Computed values

crystal & case & functional & remark & biaxial strain of the α-In2Se3-type Ga2Se3 layer [%] & magnitude of the electrostatic potential step across a lone α-In2Se3-type Ga2Se3 layer on this lattice [V] & biaxial strain of the boron phosphide layer [%] \\
\hline
monolayer boron phosphide on a polar monolayer of α-In2Se3-type Ga2Se3 & 2×2 on √3×√3 cells, rotated by 30°, the polar layer strained to fit & r²SCAN+rVV10 & not checked against measurements & -2.19 & 1.340 & 0.00 \\